Ca2(OH)2IBr (Cm) was studied in r2SCAN, where its mean electron effective mass equals 0.37 electron masses.
CaLa3Co (Pm-3m) was studied in r2SCAN, where its mean Bader basin volume (Ca) equals 29.4 Å³, its mean Bader basin volume (La) equals 38.8 Å³ and its mean Bader basin volume (Co) equals 28.8 Å³.
BaLa3Ru (C2/m) was studied in r2SCAN, where its reflectance (450 nm) equals 52 %, its reflectance (550 nm) equals 52 %, its reflectance (633 nm) equals 54 % and its reflectance (650 nm) equals 54 %.
Hf2VB2 (P4/mbm) was studied in r2SCAN, where its sizes of spin moments (with spin-orbit coupling, V) equals 1.88 μB.
Within r2SCAN+rVV10, C4H6BCrF5N2 (C2/c) is found to have an electron mass (normal to the ab plane) of 2.0 m_e, an electron mass (along a) of 17 m_e and an electron mass (along b) of 23 m_e.
YMg2Sn3 (Cmmm) was studied in r2SCAN, where its resistivity times mean free path along worst axis equals 16.3 ×10⁻¹⁶ Ω m².
LaPd4Sn12 (Im-3) was studied in r2SCAN, where its interband ε2 (0.5 eV) equals 105, its interband ε2 (0.75 eV) equals 75, its interband ε2 (1 eV) equals 51, its interband ε2 (1.25 eV) equals 40, its interband ε2 (1.5 eV) equals 33 and its interband ε2 (2 eV) equals 31.
TiMnRu2 (P4/mmm) was studied in r2SCAN, where its mean Bader charge (Ti) equals 1.45 e, its mean Bader charge (Mn) equals 0.67 e and its mean Bader charge (Ru) equals -1.06 e.
Within r2SCAN, LaPd12Bi3 (P4/mmm) is found to have a colour CIELAB (L*) of 82, a colour CIELAB (a*) of 0.00, a colour CIELAB (b*) of 2 and a colour CIELAB (C*) of 2.
Within HSE06, AgSnF5 (C2/c) is found to have a calculated least direct gap of 3.27 eV, a calculated band gap with spin-orbit coupling of 3.19 eV and a calculated least direct gap with spin-orbit coupling of 3.19 eV.
Within r2SCAN+rVV10, NaCl-type TbTe is found to have an electrons per atom (filled shells, Tb 5d) of 2.3, an electrons per atom (filled shells, Te 5s) of 1.6, a band centre from the Fermi level (filled shells, Te 5s) of -12.99 eV, an electrons per atom (filled shells, Te 5p) of 4.4 and a band centre from the Fermi level (filled shells, Te 5p) of -4.69 eV.
Mn3TiSe6 (R3) was studied in r2SCAN, where its resistivity times mean free path along worst axis equals 54.6 ×10⁻¹⁶ Ω m² and its spin polarisation of current equals 100 %.